First-principles data

Si(100)-(2×1), with one NH2 and one H on each dimer, and every NH2 on the same side of the row, etch step (*Si)2(*SiH)Si(NH2) + HF(g) + HF(g) → (*Si)(*SiH)SiF(NH2) + *SiH + HF(g) (HF breaking the Si-Si back bond, with a second HF as the proton's relay), 1.18 nm² cell by HSE06-D3(BJ)//r²SCAN+rVV10 (remark: r2SCAN+rVV10 missed its lab check on barriers; a higher saddle may lie on the way; a lower path may exist; the relay never takes the proton) → activation barrier relative to the adsorbed reactants 2.28 eV, TS energy relative to isolated reactants 0.73 eV, activation barrier in the backward direction from an intermediate 1.66 eV
α-cristobalite SiO₂(101) slab with 4.9 single Si–OH groups per square nanometer of surface, reaction O-AlMeCl* + H2O2 → O-AlCl(OMe)* + H2O (oxidant's insertion; following O-H* + AlMe2Cl → O-AlMeCl* + CH4; the grafted Al is bonded to one O and one OH of the surface), calculated in a cell of 1.63 square nanometers by RPBE//r²SCAN+rVV10 (remark: not checked against measurements; a higher saddle may lie on the way) → energy barrier relative to the adsorbed reactants 1.20 eV, TS energy relative to isolated reactants 0.79 eV, Ea,rev (from adsorbed products) 4.45 eV